DFT results

## α-Ga<sub>2</sub>O<sub>3</sub> (R-3c) with a 6.25% In fraction on the Ga sublattice (2.6×10²¹ cm⁻³), periodic neutral impurities, r2SCAN lattice of the undoped host, spin-orbit coupling neglected
HSE06 on r2SCAN geometries results
remark: not checked against measurements
Ω<sub>cell</sub> × rms electron–dopant matrix element M<sub>kk</sub>′ for k and k′ 0.86 Å⁻¹ apart at 1.91 eV from the band edge: 23 eV Å³

## rhombohedral lanthanum aluminium oxide (R-3c), Pd in an interstitial position (Pd<sub>i</sub>), at the global minimum of its migration energy profile
PBEsol results
remark: rough, as the host's stress is far from linear; depends on the cell's size; not checked against measurements
relaxation volume in charge state +2 with the Fermi level at the valence band maximum: 21.2 Å^3
trace of the relaxation volume tensor for q = +2, E<sub>F</sub> at the CBM: 18.8 Å^3